Computed values

When cubic MgPdPtCu (F-43m) is calculated with r2SCAN meta-GGA, the atomic volume is 14 A^3/atom.
When orthorhombic KTeO3 (Ima2) is calculated with r2SCAN meta-GGA, the atomic volume is 15 A^3/atom.
We ran r2SCAN meta-GGA on triclinic CsNiPO4 (P-1) and found that its atomic volume is 17 A^3/atom.
When rhombohedral WMoO3 (R3c) is calculated with r2SCAN+U, the atomic volume is 12 A^3/atom.
When cubic Fe9Co16Si7 (Fm-3m) is calculated with r2SCAN meta-GGA, the atomic volume is 11 A^3/atom.
When orthorhombic Lu2TeO6 (P21212) is calculated with r2SCAN+rVV10, the atomic volume is 13 A^3/atom.
When HfSiTe4 (Cmc21) is calculated with r2SCAN+rVV10, the atomic volume is 29 A^3/atom.
When cubic NiCrF6 (Pn-3) is calculated with HSE06 hybrid DFT, the atomic volume is 13 A^3/atom.